DFT results

| Crystal | Space group | System | experiment | Functional | Remark | Result |
|---|---|---|---|---|---|---|
| fluorite-type MgF2 | Fm-3m | - | MgF2 (P42/mnm): band gap 12.2 eV | r²SCAN+D4 | - | calculated band gap 7.38 eV |
| antifluorite potassium telluride | - | +1.5% [001] uniaxial strain | - | PBEsol | - | energy relative to the unstrained cell 0.568 meV/atom; uniaxial stress, positive in tension 0.285 GPa |
| Cu$_{2}$MnSnTeSe$_{3}$ | #8 | - | - | PBEsol | - | bulk modulus 60 GPa |
| GeSi$_{4}$ | #74 | - | - | PBEsol | - | volume 20.5 Å³/atom |
| Cd$_{2}$Si$_{2}$AsP$_{3}$ | #5 | - | - | HSE06 | - | density 4.256 g/cm³; mean distance to the nearest neighbour 2.345 Å; lattice constant a 12.01 Å; lattice constant b 5.729 Å; lattice constant c 5.769 Å; β of the conventional cell 118.1 ° |
| LiCuGa$_{2}$Se$_{2}$S$_{2}$ | #5 | biaxially strained by +2.4% in the (010) plane, cell otherwise fixed | - | LDA | - | calculated band gap 0.99 eV |
| CsCuC$_{2}$ (cesium copper carbide) | #123 | - | - | HSE06 | doubtful | hole mass (harmonic mean over directions) 0.983 m_e |
| AgCd$_{2}$AlTe$_{4}$ (silver cadmium aluminum telluride) | #121 | -1.5% equibiaxial strain in (001) | - | LDA | - | calculated band gap 0.91 eV |
| InGaAs2 | Cm | - | - | r2SCAN | - | lowest optical phonon at the zone centre (negative if imaginary) 43.24 cm⁻¹ |
| Ti-Mo-Ru-Ni compound TiMoRu$_{3}$Ni$_{3}$ | #99 | - | - | rVV10 | - | formation energy -0.19 eV/atom |
| GaAl6P2As5 | R3m | - | - | r2SCAN | - | lattice constant a 3.972 Å; lattice constant c 68.13 Å; density 3.575 g/cm³; mean distance to the nearest neighbour 2.418 Å |
| Ca-Ag-Zn compound CaAgZn$_{2}$ | #166 | - | - | HISS+SOC | - | density of states within about 0.2 eV of the Fermi level 0.339 states/eV per atom; mean Fermi velocity 10.46 10⁵ m/s |
| Cd-Ga-Sn compound CdGaSn$_{2}$ | #123 | - | - | PET-MAD-S 1.6 (machine-learned potential) | - | elastic constant C11 69.19 GPa; elastic constant C12 45.40 GPa; elastic constant C13 44.85 GPa; elastic constant C33 48.79 GPa; elastic constant C44 5.88 GPa |
| beta-NiMn | - | +1.6% strain along the [110] axis, no transverse cell relaxation | - | r2SCAN | - | net magnetic moment 2.42 μB/atom |
| Mn2Ga2Ge | P-3m1 | - | - | r2SCAN | without LO-TO splitting | highest zone-center phonon frequency 250 cm-1 |
| YMnAl2 | Cmcm | - | - | r2SCAN | - | net magnetic moment 0.80 μB/atom |